Computed values

Crystal & Space group & Method & Linear specific heat coefficient at the r2SCAN level [mJ/(mol K²)] \\
\hline
rhombohedral Be$_{2}$C$_{3}$Hf$_{2}$ & R$\bar{3}$m & r2SCAN with the coupling to phonons & 1.62 \\
cubic NO$_{7}$Sc$_{8}$ & Fm$\bar{3}$m & r2SCAN with the coupling to phonons & 18.29 \\
TiV5C6 & C2/m & r2SCAN with the coupling to phonons & 27.52 \\
tetragonal FeNiSi$_{4}$ & P4/mmm & r2SCAN with the coupling to phonons & 6.89 \\
Co3BeSi4 & R-3m & r2SCAN with the coupling to phonons & 11.17 \\
cubic N$_{7}$Zr$_{8}$ & Fm$\bar{3}$m & r2SCAN with the coupling to phonons & 24.00 \\
monoclinic BaC & C2/m & r2SCAN with the coupling to phonons & 3.84 \\
tetragonal C$_{7}$Hf$_{4}$Sc$_{2}$ & I4/mmm & r2SCAN with the coupling to phonons & 9.10 \\
Ba4Pt5Cd & C2/m & r2SCAN with the coupling to phonons & 5.37 \\
tetragonal Be$_{6}$Ni$_{2}$Si & I4$_{1}$/amd & r2SCAN with the coupling to phonons & 3.38 \\
Ti8C4N3 & C2/m & r2SCAN with the coupling to phonons & 13.61 \\
orthorhombic S$_{4}$Sc$_{3}$ & Cmmm & r2SCAN with the coupling to phonons & 5.25 \\
TiPt6Sn & Fm-3m & r2SCAN with the coupling to phonons & 4.63 \\
hexagonal Pb$_{2}$PtZr$_{6}$ & P$\bar{6}$2m & r2SCAN with the coupling to phonons & 25.46 \\
monoclinic Ac$_{3}$Bi$_{4}$Th & C2/m & r2SCAN with the coupling to phonons & 7.04 \\
monoclinic HfN$_{5}$Zr$_{5}$ & C2/m & r2SCAN with the coupling to phonons & 17.90 \\